Computed values

## chemisorbed O on 1 ML Mo/W(110) after dosing 1000 L of O2 at 250 K
the mean of r2SCAN and BEEF-vdW results
adsorption energy E_ads of the final O adatoms: -3.26 eV
mean adsorption energy of oxygen: -3.82 eV

## chemisorbed O on 1 ML Pt/Ru(0001) after dosing 3 L of O2 at 350 K
r2SCAN (VASP) results
adsorption energy E_ads of the final O adatoms: -0.43 eV
mean adsorption energy of oxygen: -0.37 eV

## O_ads on Pt(111) (O2 dose 3 L, dosing temperature 350 K)
BEEF-vdW (VASP) results
adsorption energy E_ads of the final O adatoms: -0.95 eV
mean adsorption energy of oxygen: -0.95 eV

## chemisorbed O on 1 ML Rh/Ir(111) after dosing 255 L of O2 at 200 K
r2SCAN (VASP) results
adsorption energy E_ads of the final O adatoms: -1.69 eV
mean adsorption energy of oxygen: -1.87 eV